Simulation summary

* RhNiTiGe (I-4m2, No. 119): DFT (r2SCAN) fractional change in magnetic moment per fractional change in volume 0.51, B 199 GPa
* MgScY<sub>4</sub> (P4/mmm, No. 123): DFT (r2SCAN) fractional change in magnetic moment per fractional change in volume 0.36, B 42.0 GPa
* Ca<sub>2</sub>BaF<sub>7</sub> (C2/m, No. 12): DFT (r2SCAN) fractional change in magnetic moment per fractional change in volume 0.15, B 65.4 GPa
* Ag3Ni2O4 (P63/mmc): r2SCAN+U fractional change in magnetic moment per fractional change in volume 0.90, B 149 GPa
* V6Zn (R-3): DFT (r2SCAN) fractional change in magnetic moment per fractional change in volume 8.12, B 140 GPa
* GaCo<sub>2</sub>Y (Pmma, No. 51): DFT (r2SCAN) fractional change in magnetic moment per fractional change in volume 0.80, B 95.9 GPa
* InNi<sub>6</sub>Y<sub>12</sub> (Im-3, No. 204): DFT (r2SCAN) fractional change in magnetic moment per fractional change in volume 3.36, B 59.7 GPa
* BaIrB (P4/nmm): r2SCAN+rVV10 fractional change in magnetic moment per fractional change in volume -0.83, B 39.6 GPa
* Cu<sub>2</sub>Fe<sub>7</sub>Sc<sub>3</sub> (R-3m, No. 166): DFT (r2SCAN) fractional change in magnetic moment per fractional change in volume 0.85, B 118 GPa
* ScHfCu4 (P4/mmm): DFT (r2SCAN) fractional change in magnetic moment per fractional change in volume -0.26, B 129 GPa
* Ga<sub>5</sub>FeSc (P4/mmm, No. 123): DFT (r2SCAN) fractional change in magnetic moment per fractional change in volume 1.61, B 90.4 GPa
* SnV<sub>2</sub>Nb (Ama2, No. 40): DFT (r2SCAN) fractional change in magnetic moment per fractional change in volume 4.05, B 134 GPa